Compound & Case & Method & Remark & 0/-1 trap level above the GaN valence band edge [eV] \\
\hline
V_N + 2F defect close to the interface of Si₃N₄ on the polar faces of GaN & at a depth of 1.4 Å in GaN, measured from interface 1 between its Ga face (0001) and Si₃N₄ & HSE06 & one site in one model; a metastable level; the defect moves or rebonds away from this site; this method missed its lab check & 2.77 \\